Simulation summary

The B-F pair (interstitial B and F on Cu's site) in Cu in Fm-3m (108-site supercell, 1.42 Å apart, sharing no host neighbours, B beside 4 Cu) was studied in r²SCAN, where its offset Δr(F) from the lattice site equals 0.52 Å.